DFT results

formula & space group & system & theory & remark & CBM effective mass [mₑ] \\
\hline
2H-MoTe2 & - & - & r2SCAN+rVV10 & - & 0.51 \\
AlB5N6 & R32 & -0.8% [11-20] uniaxial strain & PBE+D3(BJ) & doubtful & 1.02 \\
BaSrHfSnO6 & Pmmm & +1.6% uniaxial strain along [010], other dimensions held & DFT-PBEsol & - & 0.34 \\
Ga3AlAs4 & P3m1 & - & DFT-r2SCAN & - & 0.08 \\
CuTeMoO6 & - & 2D form & DFT-r2SCAN & - & 2.59 \\
h-BN & - & biaxial ε∥ = +1.5%, (0001) plane & rev-vdW-DF2 & - & 0.52 \\
Ge3Si3N8 & Pm & - & PBE+rVV10L & - & 0.37 \\
β-Ge3N4 & P63/m & +2.4% biaxial strain in the (0001) plane & DFT-PBEsol & - & 0.21 \\